Computed values

Calculations on monoclinic copper tin sulfide Cu5Sn2S7 (C2, #5) (structure optimized with r2SCAN, axes chosen so that a > c > b) with LAK + Boltzmann transport with a constant mean free path (remark: not checked against measurements) yield a transverse orbital magnetoresistance Δρ/ρ at Bλ = 100 T nm (averaged over three axes) of 1.5 %, a transverse orbital magnetoresistance Δρ/ρ at Bλ = 1000 T nm (averaged over three axes) of 37 %, an ordinary (orbital) longitudinal magnetoresistance averaged over three axes at a field–mean-free-path product of 100 T nm of 0.90 % and an ordinary (orbital) longitudinal magnetoresistance averaged over three axes at a field–mean-free-path product of 1000 T nm of 22 %.
With PBEsol + Boltzmann transport with a constant mean free path, we obtain for alpha-Pt2Si (at the r2SCAN equilibrium geometry) (remark: not checked against measurements) a transverse orbital magnetoresistance Δρ/ρ at Bλ = 100 T nm (averaged over three axes) of 0.83 %, a transverse orbital magnetoresistance Δρ/ρ at Bλ = 1000 T nm (averaged over three axes) of 22 %, an ordinary (orbital) longitudinal magnetoresistance averaged over three axes at a field–mean-free-path product of 100 T nm of 0.28 % and an ordinary (orbital) longitudinal magnetoresistance averaged over three axes at a field–mean-free-path product of 1000 T nm of 10 %.
Calculations on tetragonal thallium copper selenide TlCu4Se3 (P4/mmm, #123) (at the r2SCAN equilibrium geometry) with LAK + Boltzmann transport with a constant mean free path (remark: not checked against measurements) yield a transverse orbital magnetoresistance Δρ/ρ at Bλ = 100 T nm (averaged over three axes) of 1.4 %, a transverse orbital magnetoresistance Δρ/ρ at Bλ = 1000 T nm (averaged over three axes) of 56 %, an ordinary (orbital) longitudinal magnetoresistance averaged over three axes at a field–mean-free-path product of 100 T nm of 0.83 % and an ordinary (orbital) longitudinal magnetoresistance averaged over three axes at a field–mean-free-path product of 1000 T nm of 31 %.
With LAK + Boltzmann transport with a constant mean free path, we obtain for orthorhombic intermetallic Li7Sn2 (Cmmm, #65) (crystal structure from r2SCAN, cell edges c, a, b in order of increasing length) (remark: not checked against measurements) a transverse orbital magnetoresistance Δρ/ρ at Bλ = 100 T nm (averaged over three axes) of 2.1 %, a transverse orbital magnetoresistance Δρ/ρ at Bλ = 1000 T nm (averaged over three axes) of 58 %, an ordinary (orbital) longitudinal magnetoresistance averaged over three axes at a field–mean-free-path product of 100 T nm of 0.66 % and an ordinary (orbital) longitudinal magnetoresistance averaged over three axes at a field–mean-free-path product of 1000 T nm of 19 %.
Calculations on hexagonal titanium lead carbide Ti2PbC (P6_3/mmc, #194) (at the r2SCAN equilibrium geometry) with LAK + Boltzmann transport with a constant mean free path (remark: not checked against measurements) yield a transverse orbital magnetoresistance Δρ/ρ at Bλ = 100 T nm (averaged over three axes) of 1.2 %, a transverse orbital magnetoresistance Δρ/ρ at Bλ = 1000 T nm (averaged over three axes) of 36 %, an ordinary (orbital) longitudinal magnetoresistance averaged over three axes at a field–mean-free-path product of 100 T nm of 0.64 % and an ordinary (orbital) longitudinal magnetoresistance averaged over three axes at a field–mean-free-path product of 1000 T nm of 10 %.
Calculations on monoclinic rubidium copper sulfide Rb3Cu8S6 (C2/m, #12) (structure optimized with r2SCAN, axes chosen so that a > c > b) with HSE06 + Boltzmann transport with a constant mean free path (remark: not checked against measurements) yield a transverse orbital magnetoresistance Δρ/ρ at Bλ = 100 T nm (averaged over three axes) of 1.9 %, a transverse orbital magnetoresistance Δρ/ρ at Bλ = 1000 T nm (averaged over three axes) of 46 %, an ordinary (orbital) longitudinal magnetoresistance averaged over three axes at a field–mean-free-path product of 100 T nm of 1.6 % and an ordinary (orbital) longitudinal magnetoresistance averaged over three axes at a field–mean-free-path product of 1000 T nm of 33 %.
With r2SCAN + Boltzmann transport with a constant mean free path, we obtain for orthorhombic intermetallic La3Ni3Zn (Cmcm, #63) (crystal structure from r²SCAN, cell edges a, b, c in order of increasing length) (remark: not checked against measurements) a transverse orbital magnetoresistance Δρ/ρ at Bλ = 100 T nm (averaged over three axes) of 3.5 %, a transverse orbital magnetoresistance Δρ/ρ at Bλ = 1000 T nm (averaged over three axes) of 70 %, an ordinary (orbital) longitudinal magnetoresistance averaged over three axes at a field–mean-free-path product of 100 T nm of 1.5 % and an ordinary (orbital) longitudinal magnetoresistance averaged over three axes at a field–mean-free-path product of 1000 T nm of 21 %.
With r2SCAN + Boltzmann transport with a constant mean free path, we obtain for cubic intermetallic ZrCu2Zn (Fm-3m, #225) (at the r2SCAN equilibrium geometry) (remark: not checked against measurements) a transverse orbital magnetoresistance Δρ/ρ at Bλ = 100 T nm (averaged over three axes) of 0.94 %, a transverse orbital magnetoresistance Δρ/ρ at Bλ = 1000 T nm (averaged over three axes) of 46 %, an ordinary (orbital) longitudinal magnetoresistance averaged over three axes at a field–mean-free-path product of 100 T nm of 0.24 % and an ordinary (orbital) longitudinal magnetoresistance averaged over three axes at a field–mean-free-path product of 1000 T nm of 5.2 %.
With LAK + Boltzmann transport with a constant mean free path, we obtain for cubic intermetallic Hg3Tl (Pm-3m, #221) (at the r2SCAN equilibrium geometry) (remark: not checked against measurements) a transverse orbital magnetoresistance Δρ/ρ at Bλ = 100 T nm (averaged over three axes) of 1.4 %, a transverse orbital magnetoresistance Δρ/ρ at Bλ = 1000 T nm (averaged over three axes) of 26 %, an ordinary (orbital) longitudinal magnetoresistance averaged over three axes at a field–mean-free-path product of 100 T nm of 0.98 % and an ordinary (orbital) longitudinal magnetoresistance averaged over three axes at a field–mean-free-path product of 1000 T nm of 14 %.
With LAK + Boltzmann transport with a constant mean free path, we obtain for inverse perovskite Ba3PbO (at the r2SCAN equilibrium geometry) (remark: not checked against measurements; without dispersion, so weakly bound layers or chains may lie too far apart; its Fermi surface is small, so slight doping could change this greatly; it has a gap, or nearly one, in some functional, so may be no metal) a transverse orbital magnetoresistance Δρ/ρ at Bλ = 100 T nm (averaged over three axes) of 17 %, a transverse orbital magnetoresistance Δρ/ρ at Bλ = 1000 T nm (averaged over three axes) of 380 %, an ordinary (orbital) longitudinal magnetoresistance averaged over three axes at a field–mean-free-path product of 100 T nm of 3.4 % and an ordinary (orbital) longitudinal magnetoresistance averaged over three axes at a field–mean-free-path product of 1000 T nm of 17 %.
With r2SCAN + SOC + Boltzmann transport with a constant mean free path, we obtain for Lu4Ru7Ge6 (Im-3m) (r2SCAN structure) (remark: not checked against measurements) a transverse orbital magnetoresistance Δρ/ρ at Bλ = 100 T nm (averaged over three axes) of 2.7 %, a transverse orbital magnetoresistance Δρ/ρ at Bλ = 1000 T nm (averaged over three axes) of 70 %, an ordinary (orbital) longitudinal magnetoresistance averaged over three axes at a field–mean-free-path product of 100 T nm of 1.5 % and an ordinary (orbital) longitudinal magnetoresistance averaged over three axes at a field–mean-free-path product of 1000 T nm of 16 %.
With r2SCAN + Boltzmann transport with a constant mean free path, we obtain for monoclinic intermetallic La5Ru2 (C2/c, #15) (structure optimized with r2SCAN, axes chosen so that a > c > b) (remark: not checked against measurements) a transverse orbital magnetoresistance Δρ/ρ at Bλ = 100 T nm (averaged over three axes) of 6.2 %, a transverse orbital magnetoresistance Δρ/ρ at Bλ = 1000 T nm (averaged over three axes) of 120 %, an ordinary (orbital) longitudinal magnetoresistance averaged over three axes at a field–mean-free-path product of 100 T nm of 3.2 % and an ordinary (orbital) longitudinal magnetoresistance averaged over three axes at a field–mean-free-path product of 1000 T nm of 45 %.
Calculations on CsCl-type LuPd (Pm-3m) (r2SCAN structure) with r2SCAN + Boltzmann transport with a constant mean free path (remark: not checked against measurements) yield a transverse orbital magnetoresistance Δρ/ρ at Bλ = 100 T nm (averaged over three axes) of 0.54 %, a transverse orbital magnetoresistance Δρ/ρ at Bλ = 1000 T nm (averaged over three axes) of 14 %, an ordinary (orbital) longitudinal magnetoresistance averaged over three axes at a field–mean-free-path product of 100 T nm of 0.44 % and an ordinary (orbital) longitudinal magnetoresistance averaged over three axes at a field–mean-free-path product of 1000 T nm of 9.5 %.
With r2SCAN + Boltzmann transport with a constant mean free path, we obtain for orthorhombic intermetallic Y3Ir (Pnma, #62) (crystal structure from r2SCAN, cell edges c, a, b in order of increasing length) (remark: not checked against measurements) a transverse orbital magnetoresistance Δρ/ρ at Bλ = 100 T nm (averaged over three axes) of 4.8 %, a transverse orbital magnetoresistance Δρ/ρ at Bλ = 1000 T nm (averaged over three axes) of 100 %, an ordinary (orbital) longitudinal magnetoresistance averaged over three axes at a field–mean-free-path product of 100 T nm of 2.2 % and an ordinary (orbital) longitudinal magnetoresistance averaged over three axes at a field–mean-free-path product of 1000 T nm of 33 %.
With LAK + Boltzmann transport with a constant mean free path, we obtain for monoclinic intermetallic Y5Ru2 (C2/c, #15) (structure optimized with r2SCAN, axes chosen so that a > c > b) (remark: not checked against measurements) a transverse orbital magnetoresistance Δρ/ρ at Bλ = 100 T nm (averaged over three axes) of 5.5 %, a transverse orbital magnetoresistance Δρ/ρ at Bλ = 1000 T nm (averaged over three axes) of 110 %, an ordinary (orbital) longitudinal magnetoresistance averaged over three axes at a field–mean-free-path product of 100 T nm of 2.8 % and an ordinary (orbital) longitudinal magnetoresistance averaged over three axes at a field–mean-free-path product of 1000 T nm of 47 %.
With r2SCAN + Boltzmann transport with a constant mean free path, we obtain for tetragonal barium rhodium germanide BaRhGe3 (I4mm, #107) (at the r2SCAN equilibrium geometry) (remark: not checked against measurements) a transverse orbital magnetoresistance Δρ/ρ at Bλ = 100 T nm (averaged over three axes) of 1.1 %, a transverse orbital magnetoresistance Δρ/ρ at Bλ = 1000 T nm (averaged over three axes) of 28 %, an ordinary (orbital) longitudinal magnetoresistance averaged over three axes at a field–mean-free-path product of 100 T nm of 0.48 % and an ordinary (orbital) longitudinal magnetoresistance averaged over three axes at a field–mean-free-path product of 1000 T nm of 12 %.
Calculations on orthorhombic intermetallic LuNiGa2 (Cmcm, #63) (r²SCAN geometry, a < c < b setting) with HSE06 + Boltzmann transport with a constant mean free path (remark: not checked against measurements) yield a transverse orbital magnetoresistance Δρ/ρ at Bλ = 100 T nm (averaged over three axes) of 1.5 %, a transverse orbital magnetoresistance Δρ/ρ at Bλ = 1000 T nm (averaged over three axes) of 29 %, an ordinary (orbital) longitudinal magnetoresistance averaged over three axes at a field–mean-free-path product of 100 T nm of 0.40 % and an ordinary (orbital) longitudinal magnetoresistance averaged over three axes at a field–mean-free-path product of 1000 T nm of 9.2 %.
Calculations on ScGe2 (Cmcm) (r2SCAN structure, axes c < a < b) with r2SCAN + SOC + Boltzmann transport with a constant mean free path (remark: not checked against measurements) yield a transverse orbital magnetoresistance Δρ/ρ at Bλ = 100 T nm (averaged over three axes) of 1.7 %, a transverse orbital magnetoresistance Δρ/ρ at Bλ = 1000 T nm (averaged over three axes) of 39 %, an ordinary (orbital) longitudinal magnetoresistance averaged over three axes at a field–mean-free-path product of 100 T nm of 0.79 % and an ordinary (orbital) longitudinal magnetoresistance averaged over three axes at a field–mean-free-path product of 1000 T nm of 17 %.
Calculations on orthorhombic intermetallic FeAl6 (Cmcm, #63) (after r2SCAN structural relaxation, unit cell with b < a < c) with HSE06 + Boltzmann transport with a constant mean free path (remark: not checked against measurements) yield a transverse orbital magnetoresistance Δρ/ρ at Bλ = 100 T nm (averaged over three axes) of 2.9 %, a transverse orbital magnetoresistance Δρ/ρ at Bλ = 1000 T nm (averaged over three axes) of 77 %, an ordinary (orbital) longitudinal magnetoresistance averaged over three axes at a field–mean-free-path product of 100 T nm of 1.6 % and an ordinary (orbital) longitudinal magnetoresistance averaged over three axes at a field–mean-free-path product of 1000 T nm of 20 %.
With r2SCAN + SOC + Boltzmann transport with a constant mean free path, we obtain for tetragonal intermetallic Hf2Ni (I4/mcm, #140) (at the r2SCAN equilibrium geometry) (remark: not checked against measurements) a transverse orbital magnetoresistance Δρ/ρ at Bλ = 100 T nm (averaged over three axes) of 4.0 %, a transverse orbital magnetoresistance Δρ/ρ at Bλ = 1000 T nm (averaged over three axes) of 130 %, an ordinary (orbital) longitudinal magnetoresistance averaged over three axes at a field–mean-free-path product of 100 T nm of 1.8 % and an ordinary (orbital) longitudinal magnetoresistance averaged over three axes at a field–mean-free-path product of 1000 T nm of 37 %.
With LAK + Boltzmann transport with a constant mean free path, we obtain for hexagonal barium platinum antimonide BaPtSb (P-6m2, #187) (at the r2SCAN equilibrium geometry) (remark: not checked against measurements; without dispersion, so weakly bound layers or chains may lie too far apart) a transverse orbital magnetoresistance Δρ/ρ at Bλ = 100 T nm (averaged over three axes) of 0.15 %, a transverse orbital magnetoresistance Δρ/ρ at Bλ = 1000 T nm (averaged over three axes) of 8.8 %, an ordinary (orbital) longitudinal magnetoresistance averaged over three axes at a field–mean-free-path product of 100 T nm of 0.053 % and an ordinary (orbital) longitudinal magnetoresistance averaged over three axes at a field–mean-free-path product of 1000 T nm of 1.7 %.
With PBEsol + Boltzmann transport with a constant mean free path, we obtain for orthorhombic intermetallic Li2Ga (Cmcm, #63) (crystal structure from r2SCAN, cell edges c, a, b in order of increasing length) (remark: not checked against measurements) a transverse orbital magnetoresistance Δρ/ρ at Bλ = 100 T nm (averaged over three axes) of 1.3 %, a transverse orbital magnetoresistance Δρ/ρ at Bλ = 1000 T nm (averaged over three axes) of 24 %, an ordinary (orbital) longitudinal magnetoresistance averaged over three axes at a field–mean-free-path product of 100 T nm of 0.26 % and an ordinary (orbital) longitudinal magnetoresistance averaged over three axes at a field–mean-free-path product of 1000 T nm of 7.7 %.
With LAK + Boltzmann transport with a constant mean free path, we obtain for orthorhombic intermetallic Zr2Ga3 (Fdd2, #43) (crystal structure from r2SCAN, cell edges c, a, b in order of increasing length) (remark: not checked against measurements) a transverse orbital magnetoresistance Δρ/ρ at Bλ = 100 T nm (averaged over three axes) of 1.2 %, a transverse orbital magnetoresistance Δρ/ρ at Bλ = 1000 T nm (averaged over three axes) of 36 %, an ordinary (orbital) longitudinal magnetoresistance averaged over three axes at a field–mean-free-path product of 100 T nm of 0.45 % and an ordinary (orbital) longitudinal magnetoresistance averaged over three axes at a field–mean-free-path product of 1000 T nm of 13 %.
Calculations on β-MoGe2 (at the r2SCAN equilibrium geometry) with r2SCAN + SOC + Boltzmann transport with a constant mean free path (remark: not checked against measurements) yield a transverse orbital magnetoresistance Δρ/ρ at Bλ = 100 T nm (averaged over three axes) of 0.91 %, a transverse orbital magnetoresistance Δρ/ρ at Bλ = 1000 T nm (averaged over three axes) of 40 %, an ordinary (orbital) longitudinal magnetoresistance averaged over three axes at a field–mean-free-path product of 100 T nm of 0.11 % and an ordinary (orbital) longitudinal magnetoresistance averaged over three axes at a field–mean-free-path product of 1000 T nm of 1.2 %.
With HSE06 + Boltzmann transport with a constant mean free path, we obtain for tetragonal tungsten nitride W2N (I4_1/amd, #141) (at the r2SCAN equilibrium geometry) (remark: not checked against measurements; the lattice has imaginary phonons at 295 K in one or more functionals) a transverse orbital magnetoresistance Δρ/ρ at Bλ = 100 T nm (averaged over three axes) of 0.97 %, a transverse orbital magnetoresistance Δρ/ρ at Bλ = 1000 T nm (averaged over three axes) of 36 %, an ordinary (orbital) longitudinal magnetoresistance averaged over three axes at a field–mean-free-path product of 100 T nm of 0.46 % and an ordinary (orbital) longitudinal magnetoresistance averaged over three axes at a field–mean-free-path product of 1000 T nm of 15 %.
With r2SCAN + Boltzmann transport with a constant mean free path, we obtain for CsCl-type LiTl (at the r2SCAN equilibrium geometry) (remark: not checked against measurements) a transverse orbital magnetoresistance Δρ/ρ at Bλ = 100 T nm (averaged over three axes) of 0.96 %, a transverse orbital magnetoresistance Δρ/ρ at Bλ = 1000 T nm (averaged over three axes) of 28 %, an ordinary (orbital) longitudinal magnetoresistance averaged over three axes at a field–mean-free-path product of 100 T nm of 0.57 % and an ordinary (orbital) longitudinal magnetoresistance averaged over three axes at a field–mean-free-path product of 1000 T nm of 16 %.
Calculations on β-LuAlB4 (crystal structure from r2SCAN, cell edges c, a, b in order of increasing length) with r2SCAN + Boltzmann transport with a constant mean free path (remark: not checked against measurements) yield a transverse orbital magnetoresistance Δρ/ρ at Bλ = 100 T nm (averaged over three axes) of 3.5 %, a transverse orbital magnetoresistance Δρ/ρ at Bλ = 1000 T nm (averaged over three axes) of 61 %, an ordinary (orbital) longitudinal magnetoresistance averaged over three axes at a field–mean-free-path product of 100 T nm of 1.9 % and an ordinary (orbital) longitudinal magnetoresistance averaged over three axes at a field–mean-free-path product of 1000 T nm of 25 %.
Calculations on cubic intermetallic Ni2TiSn (Fm-3m, #225) (at the r2SCAN equilibrium geometry) with PBEsol + Boltzmann transport with a constant mean free path (remark: not checked against measurements; the lattice has imaginary phonons at 295 K in one or more functionals) yield a transverse orbital magnetoresistance Δρ/ρ at Bλ = 100 T nm (averaged over three axes) of 0.57 %, a transverse orbital magnetoresistance Δρ/ρ at Bλ = 1000 T nm (averaged over three axes) of 36 %, an ordinary (orbital) longitudinal magnetoresistance averaged over three axes at a field–mean-free-path product of 100 T nm of 0.17 % and an ordinary (orbital) longitudinal magnetoresistance averaged over three axes at a field–mean-free-path product of 1000 T nm of 3.0 %.
With LAK + Boltzmann transport with a constant mean free path, we obtain for TaNi3 (Pmmn) (r2SCAN structure, axes a < c < b) (remark: not checked against measurements) a transverse orbital magnetoresistance Δρ/ρ at Bλ = 100 T nm (averaged over three axes) of 0.89 %, a transverse orbital magnetoresistance Δρ/ρ at Bλ = 1000 T nm (averaged over three axes) of 28 %, an ordinary (orbital) longitudinal magnetoresistance averaged over three axes at a field–mean-free-path product of 100 T nm of 0.40 % and an ordinary (orbital) longitudinal magnetoresistance averaged over three axes at a field–mean-free-path product of 1000 T nm of 8.5 %.
With r2SCAN + SOC + Boltzmann transport with a constant mean free path, we obtain for NiAs-type IrSb (at the r2SCAN equilibrium geometry) (remark: not checked against measurements; the lattice has imaginary phonons at 295 K in one or more functionals) a transverse orbital magnetoresistance Δρ/ρ at Bλ = 100 T nm (averaged over three axes) of 0.78 %, a transverse orbital magnetoresistance Δρ/ρ at Bλ = 1000 T nm (averaged over three axes) of 24 %, an ordinary (orbital) longitudinal magnetoresistance averaged over three axes at a field–mean-free-path product of 100 T nm of 0.089 % and an ordinary (orbital) longitudinal magnetoresistance averaged over three axes at a field–mean-free-path product of 1000 T nm of 3.6 %.
With LAK + Boltzmann transport with a constant mean free path, we obtain for tetragonal intermetallic Ti3Pd5 (P4/mmm, #123) (at the r2SCAN equilibrium geometry) (remark: not checked against measurements; the lattice has imaginary phonons at 295 K in one or more functionals) a transverse orbital magnetoresistance Δρ/ρ at Bλ = 100 T nm (averaged over three axes) of 2.1 %, a transverse orbital magnetoresistance Δρ/ρ at Bλ = 1000 T nm (averaged over three axes) of 53 %, an ordinary (orbital) longitudinal magnetoresistance averaged over three axes at a field–mean-free-path product of 100 T nm of 0.68 % and an ordinary (orbital) longitudinal magnetoresistance averaged over three axes at a field–mean-free-path product of 1000 T nm of 11 %.
Calculations on cubic strontium platinum germanide SrPtGe (P2_13, #198) (at the r2SCAN equilibrium geometry) with LAK + Boltzmann transport with a constant mean free path (remark: not checked against measurements) yield a transverse orbital magnetoresistance Δρ/ρ at Bλ = 100 T nm (averaged over three axes) of 0.99 %, a transverse orbital magnetoresistance Δρ/ρ at Bλ = 1000 T nm (averaged over three axes) of 44 %, an ordinary (orbital) longitudinal magnetoresistance averaged over three axes at a field–mean-free-path product of 100 T nm of 0.45 % and an ordinary (orbital) longitudinal magnetoresistance averaged over three axes at a field–mean-free-path product of 1000 T nm of 9.6 %.